HgNa$_4$Sb$_2$ [R-3m, rhombohedral]; PBEsol (remark: doubtful); static dielectric constant 11.5
AuBaH$_3$ [R3m, rhombohedral]; PBEsol (remark: doubtful: two programs disagree under PBEsol); static dielectric constant 23.7
AcCsSeTe [R3m, rhombohedral], -1% [11-20] uniaxial strain; PBEsol; static dielectric constant 12.0
CdF$_6$SrZn [P312, trigonal], +1% equibiaxial strain in (0001); PBEsol; static dielectric constant 8.2
Li$_2$RaS$_4$Si [I-42m, tetragonal]; r2SCAN; static dielectric constant 8.6
CsNa2LaCl6 [R3], on the lattice of CsNa2YCl6; PBEsol; static dielectric constant 6.3
CuInS$_4$Si [I-4, tetragonal], +1% equibiaxial strain in (001); r²SCAN+D4; static dielectric constant 9.0
BaCl$_2$HgO$_2$Sn [Cm, monoclinic], in the SnPbHgO$_2$Cl$_2$ lattice; PBEsol; static dielectric constant 14.7
CaF$_6$Ge [R-3, rhombohedral]; r2SCAN; static dielectric constant 4.9
CaF$_6$MgRb$_2$ [Fm-3m, cubic]; r²SCAN+D3(BJ); static dielectric constant 6.7
AlF$_9$Sc$_2$ [P-3m1, trigonal]; r2SCAN; static dielectric constant 6.4
F$_6$Na$_2$Sn [P-31m, trigonal]; r²SCAN+D3(BJ)-ATM; static dielectric constant 4.7
Ga5AlP2As4 [R3]; PBEsol (remark: doubtful); static dielectric constant 13.4
BrCaNSr [P6$_3$mc, hexagonal], in the SrCaNI lattice; r²SCAN+D4; static dielectric constant 17.4
Al$_2$As$_3$B$_2$P [Cm, monoclinic]; r²SCAN+D3(BJ) (remark: doubtful); static dielectric constant 10.4
BaBrClH [Pm, monoclinic]; N12; static dielectric constant 8.9